Calculated properties

With SevenNet-l3i5 (machine-learned potential), we obtain for Na4OCl2 [I4/mmm, No. 139] (remark: without LO-TO splitting) a highest Γ-point phonon frequency of 434 cm^-1.
With r²SCAN, we obtain for RbMgSb [P4/nmm, No. 129] (at 0.5 GPa) an a-axis length of 4.862 Å, a c-axis length of 8.486 Å, a calculated density of 3.833 g cm⁻³, a mean nearest-neighbor separation of 3.182 Å, a shortest center-to-vertex distance in the Sb coordination polyhedron of 2.919 Å and a first-shell Sb bond distance (max.) of 2.919 Å.